Simulation summary

ωB97M-V//ωB97X-D3(BJ) gives gaseous V(NtBu)H3 (name: (tert-butylimido)trihydridovanadium) a V 3d share of the extra electron's orbital in the relaxed anion of 90 %, a H 1s share of the extra electron's orbital in the relaxed anion of 5 % and a root-mean-square radius of the extra electron's orbital in the relaxed anion of 1.1 Å.